DFT results

Formula & System & Method & Remark & Isotropic ¹⁷⁷Hf hyperfine coupling a [MHz] & Axial ¹⁷⁷Hf hyperfine coupling b (A∥ = a + 2b) [MHz] \\
\hline
m-HfO$_2$ & Sr–Ta complex (Sr$_{\mathrm{Hf}}$–Ta$_{\mathrm{Hf}}$), charge 0, spin 1/2, about C1 symmetry, nucleus: Hf with 7 O at 2.03 to 2.27 Å, 3.89 Å from the atom with the most spin & DD-PBE0 on HSE06 geometries & the isotropic part lacks core polarization & 6.44 & 3.10 \\